Computed values

compound & symmetry & theory & maximum altermagnetic spin splitting [eV] & mean altermagnetic spin-splitting energy ⟨ΔE⟩ [eV] & energy of the lowest non-altermagnetic order relative to the lowest altermagnetic order [meV per magnetic atom] \\
\hline
R-MnO$_{2}$ & - & r²SCAN+U & 0.24 & 0.030 & 3.5 \\
monoclinic Mo$_{2}$O$_{5}$ & C2/c & r²SCAN+U & 0.87 & 0.275 & 2.0 \\
SrCoO2 & I-42d & r²SCAN+U & 0.09 & 0.013 & 2.3 \\
BaCoO2 & C2 & r2SCAN & 0.10 & 0.024 & 0.0 \\
orthorhombic CuVMoI$_{6}$ & Fdd2 & r²SCAN+U+rVV10 & 0.14 & 0.023 & 0.7 \\
FeTiO3F & Cc & r²SCAN+U & 0.68 & 0.120 & 17.9 \\
orthorhombic LaTiO$_{3}$ & Pnma & r²SCAN+U & 0.03 & 0.010 & 2.2 \\
Mn2VO5 & C2/c & r²SCAN+U & 0.27 & 0.081 & 3.4 \\